DFT results

Q: What does DFT-r2SCAN give for a pair made of substitutional As and substitutional B in silicon (Si) (charge state 0) (remark: such values missed their lab check; one k-point can split like atoms by about 0.3 eV; the frozen core may make Si's shifts 10 to 20% too large)?
A: The initial-state contribution to the Si 2p XPS binding-energy shift from the pristine crystal, averaged over 3 atoms 2.6 Å from the defect centre is -0.04 eV, the initial-state contribution to the Si 2p XPS binding-energy shift from the pristine crystal, averaged over 3 atoms 3.0 Å from the defect centre is 0.50 eV, the initial-state contribution to the Si 2p XPS binding-energy shift from the pristine crystal, averaged over 5 atoms 3.9 Å from the defect centre is -0.05 eV, the initial-state contribution to the Si 2p XPS binding-energy shift from the pristine crystal, averaged over 3 atoms 4.7 Å from the defect centre is -0.07 eV, the initial-state contribution to the Si 2p XPS binding-energy shift from the pristine crystal, averaged over 3 atoms 5.0 Å from the defect centre is 0.11 eV and the initial-state contribution to the Si 2p XPS binding-energy shift from the pristine crystal, averaged over 2 atoms 5.4 Å from the defect centre is -0.09 eV.

Q: What does r²SCAN with semicore states give for an O atom (bonded to 2 In and 2 Zn at 1.97 to 2.29 Å) in amorphous InGaZnO4 of low density (5.24 g/cm³) (defect-free, quenched sample 5) (remark: such values missed their lab check; a learned potential made the glass)?
A: The ¹⁷O quadrupole coupling constant (C_Q) is -1.85 MHz.

Q: What does harmonic transition-state theory on rev-vdW-DF2 give for the decomposition of chemisorbed or physisorbed Al(CH2CHCH2)Cl to surface-bound Al(CH2CHCH2) and Cl on Al/Ni-terminated NiAl(110) (remark: this method missed its lab check on barriers)?
A: The log10 k_f(200 °C) in s⁻¹ is 5.9, the log10 k_f(300 °C) in s⁻¹ is 7.1, the log10 k_f(400 °C) in s⁻¹ is 8.0 and the log10 of the site-normalized backward rate constant in s⁻¹ at unit coverages, 300 °C is 11.4.

Task: estimate the r²SCAN+rVV10//rev-vdW-DF2 result for MoF2 adsorbed on Mo(110) precovered with 10.7 C per nm² (1.12 nm² cell) (remark: the same calculation in rev-vdW-DF2 missed its lab check on clean surfaces; the surface itself rearranges; the layer rearranges into a higher form than its reference, and a lower one may exist; the layer has a lower arrangement that the search missed; may include a further rebuilding of the surface).
Answer: ΔE_f (vs. Mo(s), HF(g), H2(g)) -4.35 eV and change in adsorption energy relative to the clean surface (positive = weaker binding) -2.22 eV

Task: estimate the DFT-r2SCAN result for an O atom (bonded to 2 In and 1 Ga; 3.20 Å from the defect) at an O vacancy (charge 0; the missing O was bonded to 2 In and 1 Zn; nearest metals In at 2.0 Å, Zn at 2.1 Å, In at 2.6 Å, In at 2.7 Å and Ga at 3.4 Å) in amorphous InGaZnO_x (In/Ga/Zn molar ratio 3/1/1) (remark: such values missed their lab check; a learned potential made the glass; it may ionize in a larger cell).
Answer: ¹⁷O quadrupole coupling constant (C_Q) 4.88 MHz and EFG tensor asymmetry 0.32

Task: estimate the ωB97M-V//ωB97X-D3(BJ) result for the gas-phase dissociation SiCl2(NHtBu)⁻ → SiCl(NHtBu) + Cl⁻ (remark: not checked against measurements).
Answer: 0 K dissociation energy 1.34 eV

Q: What does DFT-PBEsol give for the bcc Mo(110) / 7 atomic planes of bcc W(110) / bcc Mo(110) junction (listed from the bottom up, strained by up to 0.4%, close-packed rows parallel) (remark: the same calculation in r2SCAN missed its lab check; an idealized interface)?
A: The thermodynamic work of adhesion, W/upper Mo interface is 6.70 J/m².

Task: estimate the HSE06 ΔSCF on r²SCAN+rVV10 geometries result for a C atom (in a molecule with no bond to the surface; bonded to O and 2 C) of intact adsorbed acetone on α-cristobalite SiO2(101) slab with single (Q3) silanols at a coverage of 4.9 nm⁻² (coverage 0.61 × 10¹⁴ cm⁻²) (remark: its lab check passed, but had no case like this; less sure, as electrons probably drifted into a level that the hole pulls down).
Answer: E_B(C 1s) (adsorbate-free surface E_vac = 0, calibrated to one experimental line) 294.32 eV